According to PET-OMAD-S (machine-learned potential), GaB12C2 (R-3m) has an elastic stiffness c44 of 147.6 GPa, a Hill-averaged Poisson ratio of 0.146, a polycrystalline longitudinal elastic wave velocity v_l of 11.74 km s⁻¹, a polycrystalline transverse sound velocity of 7.560 km s⁻¹ and a Debye temperature Θ_D from the average sound velocity of 1247 K.

At the GGA-PBEsol level, Cs2FCl (P4/mbm) shows a formation energy of -2.30 eV per atom.

According to PBE+D3(BJ), WMoSe3Te (P3m1) (-0.8% uniaxial strain along [0001]) has a length of lattice vector a of 3.333 Å, a lattice constant c of 12.91 Å, a density ρ of 8.616 g/cm3, a ⟨d_NN⟩ of 2.565 Å, a smallest first-neighbour distance of molybdenum of 2.527 Å and a maximum first-shell bond length around molybdenum of 2.701 Å.

According to GGA-PBEsol, Nb2O5 (niobium pentoxide) (Cmmm) (remark: doubtful) has an electron effective mass m* of 0.38 m_e. When Nb2O5 (phase not stated) is measured, the electron mass is 3 m_e (density-of-states).

At the r²SCAN level, NaAuCl2 (Amm2) shows a computed E_g of 0.00 eV.

According to GGA-PBEsol, Pb2TiSnO6 (P4/mmm) has a formation energy of -1.88 eV per atom.

According to rVV10, PdFeZn2 (P4/mmm) (on the lattice of PdPtZn2) has a net magnetization of 0.58 μB per atom.

According to mBJ, YScAl4N6 (Cm) (on the lattice of YScGa4N6) has a computed E_g of 3.60 eV.

At the r²SCAN level, WMoO4 (P-6m2) shows a directionally averaged hole effective mass (harmonic mean) of 0.493 m_e.

At the GGA-PBE level, MnPtTe2 (P-3m1) shows a cell volume per atom of 22.3 Å3/atom.

According to PET-OMat-S (machine-learned potential), Ru2Rh (C2/c) (-2.4% uniaxial strain along [001]) has a cell volume per atom of 13.7 Å3/atom.

According to GGA-PBEsol, chalcopyrite silver gallium selenide has a length of lattice vector a of 5.924 Å, a lattice constant c of 11.15 Å, a density ρ of 5.696 g/cm3, a ⟨d_NN⟩ of 2.477 Å, a smallest first-neighbour distance of silver of 2.600 Å and a maximum first-shell bond length around silver of 2.600 Å. Experiment gives AgGaSe2 (I-42d) a = 5.985, c = 10.9 Å (chalcopyrite, 298 K) and a density of 5.7 g/cm³ (chalcopyrite, 298 K).